Computed values

zinc-blende GaAs, point defect Pt_i, charge +1, spin 1/2, about C1 symmetry, nucleus: As with 4 Ga at 2.45 to 2.46 Å, 3.77 Å from the atom with the most spin / r2SCAN on HSE06 geometries (remark: the isotropic part lacks core polarization; in a test radical the isotropic part was over 25% off the all-electron value) / A_iso(⁷⁵As) 24.3 MHz / ⁷⁵As anisotropic hyperfine constant b (A∥ = a + 2b) 6.51 MHz